| compound | space group | functional | remark | net magnetization [μB/atom] |
|---|---|---|---|---|
| Ba2MnO6Ta | Fm-3m | r2SCAN+rVV10 | not the ground state | 0.40 |